First-principles data

Chromium at the aluminum position in aluminium nitride (charge -1, spin 2, about C3v symmetry, nucleus: Cr with 4 N at 2.03 to 2.07 Å, part of the defect and with the most spin) was studied in r2SCAN on HSE06 geometries (remark: transition-metal guests' couplings missed their lab check; the orbital term is left out, and may be large; in a test radical the isotropic part was over 25% off the all-electron value), where its isotropic ⁵³Cr hyperfine coupling constant equals 16.1 MHz and its axial part (A∥ − A_iso)/2 of the ⁵³Cr hyperfine tensor equals 6.30 MHz.
Within harmonic transition-state theory on r2SCAN+rVV10//rev-vdW-DF2, the transfer of one hydrogen atom from N2H4* to the surface, leaving NH2NH*, on Ru(10-15) initially covered with 1.8 EtCp groups/nm² (in-plane cell area 1.69 nm²) (remark: the same calculation in rev-vdW-DF2 missed its lab check on clean surfaces' barriers; any barrier to entering the layer is left out) is found to have a log10 of the reactive uptake coefficient at 300 °C, excluding site blocking by the layer of 0.0.
Within harmonic transition-state theory on rev-vdW-DF2, the conversion of adsorbed HCHO to adsorbed HCO plus adsorbed hydrogen on Rh(111) covered beforehand by 1.3 hfac per nm² (1.57 nm² cell, hfac: hexafluoroacetylacetonate) (remark: this method missed its lab check on clean surfaces' barriers; any barrier to entering the layer is left out) is found to have a log10 of the reactive uptake coefficient at 300 °C, excluding site blocking by the layer of 0.0.
Within r2SCAN+rVV10, the etch step *InF3 + *O + HF(g) + H2O(g) → *InF3-F + *O-H + H2O(g) (HF splitting its H-F bond over InF3 and O, with H2O as the proton's relay) on fluorinated bixbyite In2O3(111), with 10.1 F per nm² (at a site with one In that starts bonded to O at 2.09, O at 2.17, O at 2.29, F at 2.11, F at 2.16 and F at 2.24 Å, 1.78 nm² cell) (remark: not checked against measurements; a surface atom is also pulled from its site; the surface has many forms, and lower ones may exist) is found to have a ΔE (separated reactants → separated products) of -0.32 eV, a reaction energy from separated reactants to adsorbed products of -1.41 eV and an E_des of the gaseous product of 1.09 eV.
the step in which adsorbed AlH(CH3)2Cl and adsorbed RuCl3 react to give adsorbed Al(CH3)2Cl and adsorbed RuHCl3 on Al/Ru-terminated RuAl(110) was studied in harmonic transition-state theory on rev-vdW-DF2 (remark: this method missed its lab check on barriers; an earlier saddle may be higher), where its log10(k_f/s⁻¹) at 200 °C, per site at unit coverages equals 12.7, its log10(k_f/s⁻¹) at 300 °C, per site at unit coverages equals 12.4, its log10(k_f/s⁻¹) at 400 °C, per site at unit coverages equals 12.3 and its log10 of the reverse reaction rate per site in s⁻¹ at unit coverages and 300 °C equals 6.9.
Within HSE06 on r2SCAN geometries, an O atom (bonded to 3 In and 1 Ga; 3.21 Å from the defect) at an O vacancy (charge 0; the missing O was bonded to 4 In; nearest metals In at 1.8 Å, In at 2.1 Å, In at 2.4 Å, In at 2.6 Å and In at 3.8 Å) in amorphous In-Ga-Zn-O (In:Ga:Zn = 3:1:1) (remark: such values missed their lab check; a learned potential made the glass; the sign means little, as η is near 1) is found to have a ¹⁷O quadrupole coupling constant (C_Q) of -1.83 MHz.
Within PBEsol on rescaled r2SCAN geometries, an additional Cl atom in a-Ta50C25N25 (in one cell, at the highest saddle of the easiest endless path, with nearby atoms Ta 2.34, Ta 2.35, Ta 2.35, N 2.57, Ta 2.57 Å away, without zero-point energy) (remark: not checked against measurements; the glass itself settled at a site, which makes this unsure; a most stable site has a host atom moved to another place, and a lower one may have been missed; for H in metallic glasses such barriers are mostly above the measured ones; a learned potential made the glass) is found to have an activation energy for diffusion Q_d of 3.59 eV.
Within rev-vdW-DF2, the reaction Ni(CO)4* → Ni(CO)3* + CO* on Ni-terminated δ-Ni2Si(100) (axes b < a < c) precovered with 5.7 CH3 per nm² (1.05 nm² cell) (remark: this method missed its lab check on clean surfaces' barriers; the layer rearranges into a higher form than its reference, and a lower one may exist; the saddle is mainly another motion than the bond's breaking) is found to have an E_TS relative to the gas-phase reactant of -0.99 eV.
Within r2SCAN+rVV10, one S atom on free-standing monolayer 1H-MoS2 with O in place of one S of the upper face (landing position, incidence from above) (remark: within the noise) is found to have a harmonic wavenumber ν̃ of the 3rd highest guest mode (rigid sheet) of 99 cm-1.
A Ga atom (bonded to 4 O at 1.81 to 1.90 Å) in amorphous In-Ga-Zn-O (In:Ga:Zn = 1:2:1) (pristine, quenched model 5) was studied in HSE06 on r2SCAN geometries (remark: such values missed their lab check; a learned potential made the glass), where its nuclear quadrupole coupling constant C_Q of ⁷¹Ga equals 25.7 MHz.
One impact of a neutral 25 eV Ar atom on hydroxylated monoclinic HfO2(-111), with 2.3 terminal OH, 2.3 bridging OH and 2.3 H2O per nm² (incident along the normal, on a line that passes 1.16 Å from H 0.2 Å above the top and 1.18 Å from O 0.3 Å below the top, slab at 0 K, at the moment of the greatest force on the projectile) was studied in RPBE on r2SCAN geometries (remark: not checked against measurements; one trajectory, not a mean), where its PE vs. resting slab + distant projectile equals 17.46 eV.
Within r2SCAN+rVV10 with HSE06 band edges, Ru on Al's site in Al4Sb3As (P-43m) (an ordered alloy, in the growth that favours it most, with chemical potentials relative to the elements of -1.3 eV for Ru and -0.48 eV for Al) (remark: the defect may not keep this charge in a larger cell; not checked against measurements) is found to have a formation energy in the +2 charge state with the Fermi level at the valence band maximum of 3.33 eV.
Within r2SCAN on r2SCAN+rVV10 geometries, a freestanding (001)-oriented monoclinic ZrO2 (P21/c) thin film with a thickness of 6 cation layers (2×1 cell, bare faces, 2 nitrogen in place of oxygen and 1 oxygen vacancy per 54 Å² cell, dopants in the second cation layer) (remark: not checked against measurements; includes a move of the O vacancy to the surface) is found to have a N solution energy E_sol (NH3 as source, H2O as by-product) of 2.903 eV per N and an E_vac offset change vs. undoped film (dopant-side face − far face) of -1.24 eV.
The band of the bend of CH bonded to two C and Ru (mixed with the C-C stretch of CH bonded to two C and Ru; wag of CH2 bonded to two C; the highest in wavenumber of 8 such; 2 modes per cell) at the reacting site after the step Ru(chd)(CO)3 → Ru(chd)(CO)2* + CO (chd = 1,3-cyclohexadiene) on (101) surface of α-cristobalite SiO2 with 4.9 Q³ silanols/nm² (in-plane cell area of 1.6 nm²) was studied in r2SCAN+rVV10 (remark: not checked against measurements; the product may have lower forms), where its infrared intensity I_⊥ (per cell, field perpendicular to the surface plane) equals 3.1 km/mol.
Fe_2 on β-Si3N4(10-10) (4.5 NH2 nm⁻² and 4.5 NH nm⁻²) (putative global minimum, unreacted with the surface) was studied in r2SCAN+rVV10 (remark: this method missed its lab check; may include a change of the surface itself; rests on an intact structure that is metastable against reacting with the surface; the flat form isn't level), where its energy gain per atom on clustering of isolated adatoms (positive if clustering is favourable) equals 0.47 eV and its energy to remove one atom from the cluster as an isolated adatom equals 0.94 eV.
Within r2SCAN+rVV10, the etch step (*Si)SiCl3 + H2O(g) → *SiH + SiCl3(OH)(g) (H2O breaking the last Si-Si back bond; once the site has reacted with 2 Cl2) on Si(100)-(2×1), with one Cl on each dimer atom (1.18 nm² cell) (remark: includes the strain of a crowded layer) is found to have a ZPE(adsorbed reactant state) − ZPE(separated reactants) of 0.08 eV.
The reaction O-H* + Ga(tBu)3 → O-Ga(tBu)2* + isobutane (first ligand exchange) on hydroxylated β-Ga2O3(010), with 5.8 terminal OH and 5.8 bridging OH per nm² (1.37 nm² cell) was studied in transition-state theory on ωB97M-V//r2SCAN+rVV10 (remark: r2SCAN+rVV10 missed its lab check on barriers; a lower path may exist), where its log10 of the rate constant in s⁻¹ from the adsorbed state at 100 °C equals -1.0, its log10 of the rate constant in s⁻¹ from the adsorbed state at 200 °C equals 2.0, its log10 of the rate constant in s⁻¹ from the adsorbed state at 300 °C equals 3.9 and its log10 of the rate constant in s⁻¹ from the adsorbed state at 400 °C equals 5.3.
Within HSE06 on r2SCAN geometries, a Ga atom (bonded to 4 O at 1.81 to 1.88 Å) in amorphous In-Ga-Zn-O (In:Ga:Zn = 5:1:6) (pristine, quenched model 6) (remark: such values missed their lab check; a learned potential made the glass) is found to have a nuclear quadrupole coupling constant C_Q of ⁷¹Ga of 11.2 MHz.
Within RPBE//r2SCAN+rVV10, the removal of one surface atom as GaF3(g) on GaN(10-10), starting from the clean surface, with 1.0 N per nm² each exchanged for 3 F (surface area of 0.99 nm² per cell) (remark: not checked against measurements; an upper bound) is found to have a removal energy at the easiest site found, with any ligands taken from the surface of 4.74 eV.
Within G0W0@ωB97X-D3(BJ)//ωB97X-D3(BJ), gaseous SiCpCl2 (name: dichloro(cyclopentadienyl)silicon) (remark: not checked against measurements) is found to have an IE of occupied level 1, numbered from the top with degenerate levels merged of 8.8 eV, an IE of occupied level 2, numbered from the top with degenerate levels merged of 8.9 eV, an IE of occupied level 3, numbered from the top with degenerate levels merged of 10.5 eV, an IE of occupied level 4, numbered from the top with degenerate levels merged of 10.7 eV, an IE of occupied level 5, numbered from the top with degenerate levels merged of 11.8 eV and an IE of occupied level 6, numbered from the top with degenerate levels merged of 12.1 eV.
Within optB86b-vdW on r2SCAN geometries, Mg impurity in hexagonal zirconium (P6_3/mmc) (remark: the same calculation in r2SCAN missed its lab check on differences between solutes) is found to have an equilibrium vacancy-mechanism diffusion activation energy Q, measured from its lowest-energy site of 2.81 eV.
Within HSE, cobalt at the gallium position in monoclinic indium gallium zinc oxide (P2/m) (Ga and Zn ordered in rows, charge -1, spin 3/2, about Cs symmetry, nucleus: Co with 5 O at 2.00 to 2.26 Å, part of the defect and with the most spin) (remark: not checked against measurements) is found to have a C_Q(⁵⁹Co) of -59.1 MHz and an electric field gradient asymmetry parameter of 0.16.
Within r²SCAN, a pair made of nitrogen at the oxygen position and sulfur at the oxygen position in zinc monoxide (charge +2, C1 symmetry, atom: the defect's S, with 1 N and 3 Zn as neighbours) is found to have an ω_E (stiffest axis, all other atoms clamped) of 423 cm-1, an Einstein wavenumber along the intermediate principal axis (all other atoms fixed) of 314 cm-1 and an Einstein wavenumber along the softest principal axis (all other atoms fixed) of 243 cm-1.
One P atom captured by the Co monovacancy in cubic cobalt monosilicide (P2_13) was studied in RPBE on rescaled r2SCAN geometries (remark: not checked against measurements), where its log₁₀ c_v for 50% P trapping at 100 °C (c_v in vacancies per host atom) equals -41.8, its log₁₀ c_v for 50% P trapping at 400 °C (c_v in vacancies per host atom) equals -23.1 and its log₁₀ c_v for 50% P trapping at 800 °C (c_v in vacancies per host atom) equals -14.5.
A C atom (in CHO2; bonded to H and 2 O) of reacted HCOOH (split into CHO2 (on Sn) and H (on O)) on clean (110) face of SnO2 in the rutile structure (surface concentration Γ = 0.78 nm⁻²) was studied in r2SCAN ΔSCF on r2SCAN+rVV10 geometries (remark: not checked against measurements; other products may be lower; less sure, as electrons probably drifted into a level that the hole pulls down), where its C 1s XPS chemical shift with respect to C bound to H and 2 O in gas-phase HCOOH equals -0.43 eV and its final-state component of the C 1s core-level shift (CLS) vs. C bonded to H and 2 O in gas-phase HCOOH equals -2.19 eV.
the dissociation of adsorbed Rh(CH2CHCH2)(CO)2 into adsorbed Rh(CH2CHCH)(CO)2 and H on CH3CH(CH2)CH3-precovered Al/Rh-terminated RhAl(110) (2.0 CH3CH(CH2)CH3/nm²) (in-plane cell area 1.01 nm²) was studied in optB88-vdW//rev-vdW-DF2 (remark: the same calculation in rev-vdW-DF2 missed its lab check on clean surfaces' barriers; the layer rearranges into a higher form than its reference, and a lower one may exist; the barrier may be too high, as the path starts above the reactants' lowest state), where its activation barrier relative to the adsorbed reactant equals 1.08 eV.
Within HSE, NH2 on Te's site in free-standing monolayer 2H-MoTe2 (remark: the spin is unsure; may be a broken-symmetry spin state; such sites, shapes and spins missed their lab check) is found to have a spin magnetic moment per supercell, charge state -2 of 1 Bohr magnetons.
the gas-phase abstraction Rh(EtCp)(chd) + OH → Rh(cyclo[C(CH2CH2)CHCHCHCH])(chd) + H2O (chd: 1,3-cyclohexadiene) was studied in transition-state theory with Eckart tunneling on PW6B95-D3(BJ)//ωB97X-D3(BJ) (remark: not checked against measurements; overstated, as the saddle lies below the reactants), where its decadic logarithm of the reaction rate constant in cm³ per molecule per second at 100 °C in the high-pressure limit equals -11.4, its decadic logarithm of the reaction rate constant in cm³ per molecule per second at 200 °C in the high-pressure limit equals -11.8, its decadic logarithm of the reaction rate constant in cm³ per molecule per second at 300 °C in the high-pressure limit equals -12.1 and its decadic logarithm of the reaction rate constant in cm³ per molecule per second at 400 °C in the high-pressure limit equals -12.2.
the aqueous cleavage of the Si-O bond of Si(NH2)(OH)2-OSiH3 (a cluster model of silicon oxynitride) by HO2⁻ (keeping its O-O bond) (plus 3 explicit H2O, etchant conc. 1 M, proceeding associatively on a path other than the lowest found) was studied in PBE0-D3(BJ)/SMD//B3LYP-D4 (remark: this method missed its lab check), where its overall free-energy barrier ΔG‡ (25 °C, largest climb from the reactants or any earlier minimum) equals 61.0 kJ/mol.
HF-dosed-and-adsorbed Ge(100)(2×1)-H (one H atop each dimer atom, 0.8 HF taken up per nm²) (surface area of 1.28 nm² per cell) was studied in r2SCAN+rVV10 (remark: a rebuilt layer, which a real surface needn't reach), where its avg. Bader partial charge prior to modification, surface Ge binding 1 added F equals 0.31 e, its average Bader charge on surface Ge atoms with 1 added F, after surface modification equals 0.66 e, its mean Ge–Ge back-bond length before modification, for back bonds that stay intact, surface Ge bonded to 1 of the added F equals 2.464 angstrom and its mean Ge–Ge back-bond length after modification, intact back bonds of surface Ge bonded to 1 added F equals 2.470 angstrom.
The reaction Ti(NMe2)3* → Ti(NMe2)2* + NMe2* (further dissociation; following Ti(NMe2)4 → Ti(NMe2)3* + NMe2*; the grafted Ti is bonded to three O of the surface) on bare anatase TiO2(101) (in-plane supercell area of 1.16 nm²) was studied in r2SCAN+rVV10 (remark: not checked against measurements), where its ΔE_rxn equals 1.11 eV and its reaction energy (to the product, at the best site found) equals 0.04 eV.
A pair made of chlorine at the oxygen position and fluorine at the oxygen position in sapphire (aluminium oxide) (ground-state structure at each charge state q) was studied in HSE (remark: not checked against measurements), where its change in defect formation energy at -1.5% volumetric strain under hydrostatic deformation, charge state 0 equals 451 meV, its change in defect formation energy at +1.5% volumetric strain under hydrostatic deformation, charge state 0 equals -449 meV, its change in defect formation energy at -2% biaxial strain in the (001) plane for charge state 0 equals 1085 meV, its change in defect formation energy at +2% biaxial strain in the (001) plane for charge state 0 equals -1126 meV, its strain-induced shift in formation energy for the lowest-energy defect orientation, uniaxial stress along [100], -1% strain, q = 0 equals 128 meV and its strain-induced shift in formation energy for the lowest-energy defect orientation, uniaxial stress along [100], +1% strain, q = 0 equals -268 meV.